Computed values

Compound & Space group & Case & Functional & Volume [Å3/atom] \\
\hline
Cd4S2SeTe & Pmm2 & at 3 GPa & rev-vdW-DF2 & 22.9 \\